DFT results

DFT (r2SCAN) predicts that Pd$_9$AuSb$_2$ [#123] has a DOS(E$_F$) (with SOC) of 0.44 per eV per atom.
DFT (r2SCAN) predicts that Ta$_{13}$Mo$_3$ [#38] has a DOS(E$_F$) (with SOC) of 1.11 per eV per atom.